Formula & Case & Theory & Remark & Result \\
\hline
F-43m GaP host with indium incorporated at 3.12% of the gallium lattice positions (7.7×10²⁰ cm⁻³) & periodic array of neutral dopants, at the undoped r2SCAN lattice, no spin-orbit coupling & r²SCAN & not checked against measurements & host-band free-carrier density normalised to the dopant density 0.00 \\
GaAs (F-43m) with Al on 3.12% of the Ga sites (6.9×10²⁰ cm⁻³) & periodic array of neutral dopants, at the undoped r2SCAN lattice, no spin-orbit coupling & LAK on r2SCAN geometries & not checked against measurements & host-band free-carrier density normalised to the dopant density 0.00 \\
F-43m InSb host with carbon incorporated at 1.56% of the indium lattice positions (2.3×10²⁰ cm⁻³) & periodic array of neutral dopants, at the undoped r2SCAN+rVV10 lattice, no spin-orbit coupling & LAK on r2SCAN geometries & not checked against measurements; one dopant per cell can't show mixed charge states & host-band free-carrier density normalised to the dopant density 0.00 \\
Si$_3$Ge:Pb (P-4m2, [Pb] = 3.8×10²⁰ cm⁻³, 3.12% of Ge sites) & ordered alloy, periodic array of neutral dopants, at the undoped r2SCAN lattice, no spin-orbit coupling & HSE06 on r2SCAN geometries & not checked against measurements & host-band free-carrier density normalised to the dopant density 0.00; theoretical bandgap of the undoped material 0.905 eV; theoretical occupied–unoccupied gap of the doped cell on the sampled k-grid 0.847 eV \\
2H-WSe$_2$ (space group P63/mmc) with Te replacing 1% of the Se atoms (3.2×10²⁰ cm⁻³) & bulk layered crystal, periodic array of neutral dopants, at the undoped r2SCAN+rVV10 lattice, no spin-orbit coupling & TASK on r2SCAN+rVV10 geometries & not checked against measurements & host-band free-carrier density normalised to the dopant density 0.00 \\
2H-MoTe2 (P63/mmc) with Re on 12.5% of the Mo sites (1.6×10²¹ cm⁻³) & bulk layered crystal, periodic array of neutral dopants, at the undoped r2SCAN+rVV10 lattice, site symmetry mm2, no spin-orbit coupling & HSE06 on r2SCAN+rVV10 geometries & not checked against measurements; another form is close in energy, and other methods may prefer it; one dopant per cell can't show mixed charge states & host-band free-carrier density normalised to the dopant density 0.00 \\
InAlP$_2$ in space group P-4m2 doped to 1.4×10²¹ cm⁻³ with O on the P sublattice (6.25% of sites) & ordered alloy, periodic array of neutral dopants, at the undoped r2SCAN lattice, no spin-orbit coupling & r²SCAN & not checked against measurements; one dopant per cell can't show mixed charge states & host-band free-carrier density normalised to the dopant density 0.00 \\
SnO2 (P42/mnm) with Pb on 2.08% of the Sn sites (5.7×10²⁰ cm⁻³) & periodic array of neutral dopants, at the undoped r2SCAN lattice, no spin-orbit coupling & TASK on r2SCAN geometries & not checked against measurements & host-band free-carrier density normalised to the dopant density 0.00 \\
2H-WSe$_2$ (space group P63/mmc) with Te replacing 2.08% of the Se atoms (6.7×10²⁰ cm⁻³) & bulk layered crystal, periodic array of neutral dopants, at the undoped r2SCAN+rVV10 lattice, no spin-orbit coupling & TASK on r2SCAN+rVV10 geometries & not checked against measurements & host-band free-carrier density normalised to the dopant density 0.00 \\